| compound | method | remark | theoretical gap with tail states [eV] |
|---|---|---|---|
| La$_{2}$O$_{3}$–SiO$_{2}$–Ta$_{2}$O$_{5}$ glass (35 mol% La$_{2}$O$_{3}$, 60.1 mol% SiO$_{2}$, 4.9 mol% Ta$_{2}$O$_{5}$) | HSE06 hybrid DFT | a learned potential made the glass | 5.54 |
| amorphous Mg65Al35 oxide | r2SCAN meta-GGA | a learned potential made the glass | 3.46 |
| MgO–SiO$_{2}$–TiO$_{2}$ glass (50 mol% MgO, 43 mol% SiO$_{2}$, 7 mol% TiO$_{2}$) | HSE06 hybrid DFT | a learned potential made the glass | 4.68 |
| Al$_{2}$O$_{3}$–Y$_{2}$O$_{3}$–SiO$_{2}$–La$_{2}$O$_{3}$ glass (36 mol% Al$_{2}$O$_{3}$, 32 mol% Y$_{2}$O$_{3}$, 22.2 mol% SiO$_{2}$, 9.8 mol% La$_{2}$O$_{3}$) | HSE06 hybrid DFT | a learned potential made the glass | 5.31 |
| Al$_{2}$O$_{3}$–SiO$_{2}$–Y$_{2}$O$_{3}$ glass (39.7 mol% Al$_{2}$O$_{3}$, 52.9 mol% SiO$_{2}$, 7.4 mol% Y$_{2}$O$_{3}$) | HSE06 hybrid DFT | a learned potential made the glass | 5.50 |
| amorphous Al50Si32La18 oxide | HSE06 hybrid DFT | a learned potential made the glass | 5.75 |
| SiO$_{2}$–Al$_{2}$O$_{3}$–Y$_{2}$O$_{3}$ glass (65.3 mol% SiO$_{2}$, 27.3 mol% Al$_{2}$O$_{3}$, 7.4 mol% Y$_{2}$O$_{3}$) | HSE06 hybrid DFT | a learned potential made the glass | 5.67 |
| Si$_{0.545}$Al$_{0.405}$Y$_{0.05}$O$_{0.89}$N$_{0.59}$ glass | r2SCAN meta-GGA | a learned potential made the glass | 3.18 |
| SiO$_{2}$–La$_{2}$O$_{3}$ glass (82.4 mol% SiO$_{2}$, 17.6 mol% La$_{2}$O$_{3}$) | r2SCAN meta-GGA | a learned potential made the glass | 4.65 |
| Al$_{2}$O$_{3}$–SiO$_{2}$–Ta$_{2}$O$_{5}$ glass (44.4 mol% Al$_{2}$O$_{3}$, 41.3 mol% SiO$_{2}$, 14.3 mol% Ta$_{2}$O$_{5}$) | r2SCAN meta-GGA | a learned potential made the glass | 3.76 |
| Al$_{2}$O$_{3}$–SiO$_{2}$–La$_{2}$O$_{3}$ glass (30.3 mol% Al$_{2}$O$_{3}$, 50.2 mol% SiO$_{2}$, 19.5 mol% La$_{2}$O$_{3}$) | HSE06 hybrid DFT | a learned potential made the glass | 5.52 |
| Al$_{0.405}$Si$_{0.375}$Ta$_{0.12}$Y$_{0.1}$O$_{1.31}$N$_{0.33}$ glass | HSE06 hybrid DFT | a learned potential made the glass | 4.29 |